DFT results

Calculations on Zr incorporated on the Si sublattice in β-Si$_3$N$_4$ (P6$_3$/m) (neutral, 1e20 defects/cm³) with PBEsol (partly with r²SCAN force constants) + T-matrix and Boltzmann transport (remark: the same calculation in r2SCAN missed its lab check; this method makes the pure crystal's conductivity far too high) yield a mean phonon-defect scattering rate from the mass change alone (2 THz) of 0.98 ns⁻¹, a mean phonon-defect scattering rate from the mass change alone (3 THz) of 7.8 ns⁻¹, a mean phonon-defect scattering rate from the mass change alone (4 THz) of 27 ns⁻¹, a mean phonon-defect scattering rate from the mass change alone (6 THz) of 140 ns⁻¹, a mean phonon-defect scattering rate from the mass change alone (8 THz) of 76 ns⁻¹ and a mean phonon-defect scattering rate from the mass change alone (12 THz) of 56 ns⁻¹.
With PBEsol (partly with r²SCAN force constants) + T-matrix and Boltzmann transport, we obtain for P incorporated on the B sublattice in zinc-blende BN (charge +2, no free-carrier scattering, 1e20 defects/cm³) (remark: the same calculation in r2SCAN missed its lab check on dopants that give free carriers) a mean phonon-defect scattering rate from the mass change alone (3 THz) of 0.065 ns⁻¹, a mean phonon-defect scattering rate from the mass change alone (4 THz) of 0.23 ns⁻¹, a mean phonon-defect scattering rate from the mass change alone (6 THz) of 1.5 ns⁻¹, a mean phonon-defect scattering rate from the mass change alone (8 THz) of 7.4 ns⁻¹, a mean phonon-defect scattering rate from the mass change alone (12 THz) of 120 ns⁻¹ and a mean phonon-defect scattering rate from the mass change alone (16 THz) of 79 ns⁻¹.
With HSE06 (partly with r²SCAN force constants) + T-matrix and Boltzmann transport, we obtain for Mo incorporated on the Ga sublattice in As1 Ga1 (charge +1, 2 unpaired electrons, no free-carrier scattering, 1e20 defects/cm³) (remark: the same calculation in r2SCAN missed its lab check on dopants that give free carriers; leaves out scattering by the defect's spin or reorientation; from a small supercell, whose images affect the defect strongly) a mean phonon-defect scattering rate from the mass change alone (0.5 THz) of 0.0015 ns⁻¹, a mean phonon-defect scattering rate from the mass change alone (1 THz) of 0.032 ns⁻¹, a mean phonon-defect scattering rate from the mass change alone (1.5 THz) of 0.28 ns⁻¹, a mean phonon-defect scattering rate from the mass change alone (2 THz) of 2.8 ns⁻¹, a mean phonon-defect scattering rate from the mass change alone (3 THz) of 4.3 ns⁻¹ and a mean phonon-defect scattering rate from the mass change alone (4 THz) of 0.73 ns⁻¹.
With HSE06 (partly with r²SCAN force constants) + T-matrix and Boltzmann transport, we obtain for Ga incorporated on the C sublattice in 4H-SiC (4H polytype, hexagonal (h) C site, charge +2, 3 unpaired electrons, no free-carrier scattering, 1e20 defects/cm³) (remark: the same calculation in r2SCAN missed its lab check on dopants that give free carriers; leaves out scattering by the defect's spin or reorientation; from a small supercell, whose images affect the defect strongly) a mean phonon-defect scattering rate from the mass change alone (2 THz) of 0.34 ns⁻¹, a mean phonon-defect scattering rate from the mass change alone (3 THz) of 2.1 ns⁻¹, a mean phonon-defect scattering rate from the mass change alone (4 THz) of 9.7 ns⁻¹, a mean phonon-defect scattering rate from the mass change alone (6 THz) of 150 ns⁻¹, a mean phonon-defect scattering rate from the mass change alone (8 THz) of 120 ns⁻¹ and a mean phonon-defect scattering rate from the mass change alone (12 THz) of 59 ns⁻¹.